* 10 µm of 3C-C, doped to 5e15 cm⁻³: VASP (PBE) (remark: an upper limit) tunneling current density at breakdown (log10) -20 A/cm²
* 14-µm-thick zinc-blende BN drift layer with a doping concentration of 2×10¹⁵ cm⁻³: VASP (PBE) (remark: an upper limit) tunneling current density at breakdown (log10) -20 A/cm²
* 20-µm-thick zinc-blende SiC drift layer with a doping concentration of 2×10¹⁵ cm⁻³: VASP (PBE) (remark: an upper limit) tunneling current density at breakdown (log10) -20 A/cm²
* AlSb with a dopant density of 3 × 10¹⁶ cm⁻³ over a thickness of 1.4 µm: VASP (mBJ) (remark: an upper limit) tunneling current density at breakdown (log10) -20 A/cm²
* 0.65 µm, 1×10¹⁵ cm⁻³ doped Ga4As3P layer: band-to-band tunnelling in the simulated diode, from HSE06-matched PBE bands tunneling current density at breakdown (log10) -18.4 A/cm²
* 1.6 µm of Al2Ga2As3P, doped to 1e15 cm⁻³: band-to-band tunnelling in the simulated diode, from HSE06-matched PBE bands (remark: an upper limit) tunneling current density at breakdown (log10) -20 A/cm²
* AlGa3P4 with a dopant density of 3 × 10¹⁶ cm⁻³ over a thickness of 1 µm: VASP (PBE) (remark: an upper limit) tunneling current density at breakdown (log10) -20 A/cm²
* 1.05 µm, 1×10¹⁵ cm⁻³ doped GeSi layer: band-to-band tunnelling in the simulated diode, from HSE06-matched PBE bands (remark: an upper limit) tunneling current density at breakdown (log10) -20 A/cm²
* 0.5 µm, 1×10¹⁵ cm⁻³ doped Ga4AsP3 layer: band-to-band tunnelling in the simulated diode, from HSE06-matched PBE bands (remark: an upper limit) tunneling current density at breakdown (log10) -20 A/cm²
* GaInP2 with a dopant density of 3 × 10¹⁶ cm⁻³ over a thickness of 1.06 µm: VASP (mBJ) (remark: an upper limit) tunneling current density at breakdown (log10) -20 A/cm²
* 0.5 µm, 1×10¹⁵ cm⁻³ doped AlGaAs2 layer: VASP (mBJ) (remark: an upper limit) tunneling current density at breakdown (log10) -20 A/cm²
* 1.5 µm of Al3InP4, doped to 2e15 cm⁻³: band-to-band tunnelling in the simulated diode, from HSE06-matched PBE bands (remark: an upper limit) tunneling current density at breakdown (log10) -20 A/cm²
* 20-µm-thick zinc-blende AlN drift layer with a doping concentration of 2×10¹⁵ cm⁻³: VASP (mBJ) (remark: an upper limit) tunneling current density at breakdown (log10) -20 A/cm²
* 10-micron 4H-GaN layer with 2E15/cm³ doping: Band-to-band tunnelling model with HSE06 gap and PBE momentum matrix elements tunneling current density at breakdown (log10) -17.8 A/cm²
* 1.45 µm, 1×10¹⁵ cm⁻³ doped Al3GaSb4 layer: band-to-band tunnelling in the simulated diode, from HSE06-matched PBE bands (remark: an upper limit) tunneling current density at breakdown (log10) -20 A/cm²
* 6-µm-thick zinc-blende BP drift layer with a doping concentration of 2×10¹⁵ cm⁻³: Quantum ESPRESSO (PBE) (remark: an upper limit) tunneling current density at breakdown (log10) -20 A/cm²
* 0.8 µm, 1×10¹⁵ cm⁻³ doped GaAs layer: VASP (mBJ) (remark: an upper limit) tunneling current density at breakdown (log10) -20 A/cm²
* 0.8 µm, 1×10¹⁵ cm⁻³ doped AlAs layer: VASP (PBE) (remark: an upper limit) tunneling current density at breakdown (log10) -20 A/cm²
* 20-µm-thick zinc-blende GaP drift layer with a doping concentration of 5×10¹⁵ cm⁻³: Quantum ESPRESSO (PBE) (remark: an upper limit) tunneling current density at breakdown (log10) -20 A/cm²
* 1 µm of Al2AsP, doped to 1e15 cm⁻³: VASP (mBJ) (remark: an upper limit) tunneling current density at breakdown (log10) -20 A/cm²
* 20-micron 4H-B2AsP layer with 4E15/cm³ doping: Quantum ESPRESSO (PBE) (remark: an upper limit) tunneling current density at breakdown (log10) -20 A/cm²
* InP with a dopant density of 3 × 10¹⁶ cm⁻³ over a thickness of 1.06 µm: band-to-band tunnelling in the simulated diode, from HSE06-matched PBE bands tunneling current density at breakdown (log10) -9.35 A/cm²
* 1.38 µm of (GeSi)(Si), doped to 2e15 cm⁻³: VASP (mBJ) (remark: an upper limit) tunneling current density at breakdown (log10) -20 A/cm²